First-principles data

r²SCAN gives a disordered solid solution of In0.75Mn0.25N (P63mc) an alloy mixing energy E_mix of 77.8 meV atom⁻¹, a regular-solution interaction parameter of 0.830 eV per shared site, a density ρ of 6.48 g/cc and a volume in excess of the Vegard's law prediction of 1.7 %.

r²SCAN+rVV10 gives a disordered solid solution of Mo(S0.872O0.128)2 (R3m) an alloy mixing energy E_mix of 27.4 meV atom⁻¹, a regular-solution interaction parameter of 0.367 eV per shared site, a density ρ of 4.94 g/cc and a volume in excess of the Vegard's law prediction of 2.7 %.

r²SCAN+rVV10 gives a disordered solid solution of GaTeSe (Se content 50%) (P63/mmc) an alloy mixing energy E_mix of 15.4 meV atom⁻¹, a regular-solution interaction parameter of 0.123 eV per shared site, a density ρ of 5.18 g/cc and a volume in excess of the Vegard's law prediction of 1.1 %.

r²SCAN predicts that a disordered solid solution of Ga0.633B0.367N (P63mc) (remark: The cell didn't keep the structure that is given, since its atoms lie 0.28 Å (rms) from their sites, so its values are those of a distorted form) has an alloy mixing energy E_mix of 233.4 meV atom⁻¹, a regular-solution interaction parameter of 2.010 eV per shared site, a density ρ of 5.52 g/cc and a volume in excess of the Vegard's law prediction of 3.0 %.

r²SCAN gives a disordered solid solution of LuNb0.75Ta0.25O4 (C2/c) an alloy mixing energy E_mix of 0.2 meV atom⁻¹, a regular-solution interaction parameter of 0.008 eV per shared site, a density ρ of 8.26 g/cc and a volume in excess of the Vegard's law prediction of 0.0 %.

r²SCAN gives a random alloy of BP0.369As0.631 (F-43m) an alloy mixing energy E_mix of 10.4 meV atom⁻¹, a regular-solution interaction parameter of 0.090 eV per shared site, a density ρ of 4.47 g/cc and a volume in excess of the Vegard's law prediction of -0.1 %.

r²SCAN+rVV10 predicts that a disordered solid solution of Zr(Te0.7405S0.2595)2 (P-3m1) has an alloy mixing energy E_mix of 15.3 meV atom⁻¹, a regular-solution interaction parameter of 0.120 eV per shared site, a density ρ of 5.57 g/cc and a volume in excess of the Vegard's law prediction of 3.0 %.

r²SCAN gives a disordered solid solution of CuGa0.5B0.5S2 (I-42d) an alloy mixing energy E_mix of 33.6 meV atom⁻¹, a regular-solution interaction parameter of 0.538 eV per shared site, a density ρ of 4.29 g/cc and a volume in excess of the Vegard's law prediction of 0.1 %.

r²SCAN+rVV10 predicts that a disordered solid solution of GaSbP (P content 51.1%) (F-43m) has an alloy mixing energy E_mix of 55.5 meV atom⁻¹, a regular-solution interaction parameter of 0.445 eV per shared site, a density ρ of 5.05 g/cc and a volume in excess of the Vegard's law prediction of -0.3 %.

r²SCAN gives a disordered solid solution of Sr(Pt0.25Cu0.75)2Sb2 (P4/nmm) (remark: The cell didn't keep the structure that is given, since the atoms of one kind of site moved 0.24 Å together, so its values are those of a distorted form) an alloy mixing energy E_mix of 4.2 meV atom⁻¹, a regular-solution interaction parameter of 0.056 eV per shared site, a density ρ of 7.67 g/cc and a volume in excess of the Vegard's law prediction of 0.1 %.

r²SCAN predicts that a disordered solid solution of CdGe0.75Si0.25P2 (I-42d) has an alloy mixing energy E_mix of 0.9 meV atom⁻¹, a regular-solution interaction parameter of 0.019 eV per shared site, a density ρ of 4.42 g/cc and a volume in excess of the Vegard's law prediction of 0.0 %.

r²SCAN gives a random alloy of Al0.25Tb0.75B2 (P6/mmm) an alloy mixing energy E_mix of 24.3 meV atom⁻¹, a regular-solution interaction parameter of 0.389 eV per shared site, a density ρ of 6.97 g/cc and a volume in excess of the Vegard's law prediction of 4.2 %.